Computed values

V2AlO4 (space group I41/amd), neutral Al-on-V antisite, 28-atom cell | DFT-PBE | mean radial displacement of the defect's first coordination shell (positive outward): -0.119 Å | displacement d<sub>max</sub> of the most displaced host atom: 0.143 Å
Ge3C (space group P3m1), neutral Ge vacancy (next to 3 C), 36-atom cell | DFT-PBE | mean radial displacement of the defect's first coordination shell (positive outward): 0.432 Å | displacement d<sub>max</sub> of the most displaced host atom: 0.567 Å
manganese iron germanide (MnFe<sub>2</sub>Ge) (space group R-3m), neutral Ge on the Mn site (GeMn), simulation box of 32 atoms | DFT-PBE (remark: doubtful) | mean radial displacement of the defect's first coordination shell (positive outward): -0.033 Å | displacement d<sub>max</sub> of the most displaced host atom: 0.068 Å
LiYGa<sub>4</sub> intermetallic (space group P-6m2), neutral Y monovacancy (VY), simulation box of 36 atoms | DFT-PBE | mean radial displacement of the defect's first coordination shell (positive outward): -0.119 Å | displacement d<sub>max</sub> of the most displaced host atom: 0.252 Å
ZrTi2Ga4 (space group I4/mmm), neutral Ti vacancy, 28-atom cell | DFT-r2SCAN | mean radial displacement of the defect's first coordination shell (positive outward): -0.067 Å | displacement d<sub>max</sub> of the most displaced host atom: 0.078 Å
PdSe2 (space group Pa-3), neutral Pd vacancy, 24-atom cell | DFT-PBEsol | mean radial displacement of the defect's first coordination shell (positive outward): 0.001 Å | displacement d<sub>max</sub> of the most displaced host atom: 0.075 Å
ordered Ga<sub>0.5</sub>Al<sub>0.5</sub>Bi (space group P3m1), neutral Al monovacancy (VAl), simulation box of 36 atoms | DFT-PBEsol | mean radial displacement of the defect's first coordination shell (positive outward): -0.401 Å | displacement d<sub>max</sub> of the most displaced host atom: 0.451 Å
ordered Sc<sub>0.75</sub>Al<sub>0.25</sub>N (space group Cmmm), neutral N monovacancy (VN) (next to 1 Al and 5 Sc), simulation box of 32 atoms | DFT (LDA) | mean radial displacement of the defect's first coordination shell (positive outward): 0.063 Å | displacement d<sub>max</sub> of the most displaced host atom: 0.125 Å
ordered Zr<sub>0.25</sub>Ti<sub>0.75</sub>Si<sub>0.75</sub>Ge<sub>0.25</sub> (space group Pm), neutral Ti monovacancy (VTi) (site 1 of 3), simulation box of 32 atoms | DFT-PBEsol | mean radial displacement of the defect's first coordination shell (positive outward): -0.067 Å | displacement d<sub>max</sub> of the most displaced host atom: 0.136 Å
W2S2SeTe (space group P3m1), neutral W vacancy (next to 3 S and 3 Se), 24-atom cell | r2SCAN+D3(BJ) | mean radial displacement of the defect's first coordination shell (positive outward): 0.015 Å | displacement d<sub>max</sub> of the most displaced host atom: 0.140 Å
yttrium aluminum oxide (YAl<sub>3</sub>O<sub>6</sub>) (space group C2/m), neutral O monovacancy (VO) (next to 4 Al), simulation box of 30 atoms | DFT-PBE | mean radial displacement of the defect's first coordination shell (positive outward): -0.007 Å | displacement d<sub>max</sub> of the most displaced host atom: 0.400 Å
SrAlGeH (space group P3m1), neutral Al vacancy, 36-atom cell | DFT-r2SCAN | mean radial displacement of the defect's first coordination shell (positive outward): 1.008 Å | displacement d<sub>max</sub> of the most displaced host atom: 1.008 Å
CuAu-ordered In<sub>0.5</sub>Ga<sub>0.5</sub>Sb, neutral Ga on the In site (GaIn), simulation box of 32 atoms | DFT (LDA) | mean radial displacement of the defect's first coordination shell (positive outward): -0.128 Å | displacement d<sub>max</sub> of the most displaced host atom: 0.128 Å
SnC (space group P63mc), neutral C vacancy (site 2 of 2), under +0.8% of biaxial strain in the (0001) plane, 32-atom cell | DFT-PBEsol | mean radial displacement of the defect's first coordination shell (positive outward): -0.059 Å | displacement d<sub>max</sub> of the most displaced host atom: 0.126 Å
ordered Hf<sub>0.8</sub>Zr<sub>0.2</sub>N (space group I4/m), neutral N monovacancy (VN) (next to 4 Hf and 2 Zr), simulation box of 30 atoms | DFT-r2SCAN | mean radial displacement of the defect's first coordination shell (positive outward): -0.004 Å | displacement d<sub>max</sub> of the most displaced host atom: 0.040 Å
ordered Ga<sub>0.125</sub>Al<sub>0.875</sub>N (space group Pm), neutral N monovacancy (VN) (site 3 of 8), simulation box of 32 atoms | DFT-PBEsol | mean radial displacement of the defect's first coordination shell (positive outward): -0.023 Å | displacement d<sub>max</sub> of the most displaced host atom: 0.077 Å
defect chalcopyrite ZnAl<sub>2</sub>Se<sub>4</sub>, neutral Zn on the Al site (ZnAl) (site 2 of 2), simulation box of 35 atoms | DFT-PBE | mean radial displacement of the defect's first coordination shell (positive outward): 0.052 Å | displacement d<sub>max</sub> of the most displaced host atom: 0.055 Å
neodymium boride (NdB<sub>6</sub>) (space group Pm-3m), neutral Nd monovacancy (VNd), simulation box of 28 atoms | DFT-PBEsol | mean radial displacement of the defect's first coordination shell (positive outward): -0.009 Å | displacement d<sub>max</sub> of the most displaced host atom: 0.011 Å
ordered Ti<sub>2</sub>Ta<sub>0.5</sub>Nb<sub>0.5</sub>Ru<sub>3</sub> (space group I4mm), neutral Ta on the Ti site (TaTi) (site 3 of 4), simulation box of 24 atoms | DFT-PBE | mean radial displacement of the defect's first coordination shell (positive outward): 0.015 Å | displacement d<sub>max</sub> of the most displaced host atom: 0.016 Å
GeSi9C4 (space group Cm), neutral Si vacancy (site 5 of 9), 42-atom cell | DFT-r2SCAN (remark: doubtful: the result may have an error that comes from the set-up or the analysis) | mean radial displacement of the defect's first coordination shell (positive outward): 0.321 Å
HfZrO4 (space group Pc), neutral O vacancy (site 1 of 4), 24-atom cell | DFT (LDA) | mean radial displacement of the defect's first coordination shell (positive outward): -0.001 Å | displacement d<sub>max</sub> of the most displaced host atom: 0.065 Å
ordered In<sub>0.5</sub>Ga<sub>0.5</sub>S<sub>0.5</sub>Se<sub>0.5</sub> (space group R3m), neutral S monovacancy (VS), simulation box of 28 atoms | PBE+D3(BJ) | mean radial displacement of the defect's first coordination shell (positive outward): -0.195 Å | displacement d<sub>max</sub> of the most displaced host atom: 0.209 Å
LiIrGa<sub>2</sub> intermetallic (space group I4/mmm), neutral Ir monovacancy (VIr), (001)-oriented, in-plane biaxial strain of +1.5%, supercell size 32 atoms | DFT-PBEsol | mean radial displacement of the defect's first coordination shell (positive outward): 0.018 Å | displacement d<sub>max</sub> of the most displaced host atom: 0.041 Å
delafossite PdCoO<sub>2</sub> (space group R-3m), neutral Co monovacancy (VCo), simulation box of 28 atoms | DFT-PBEsol | mean radial displacement of the defect's first coordination shell (positive outward): 0.093 Å | displacement d<sub>max</sub> of the most displaced host atom: 0.096 Å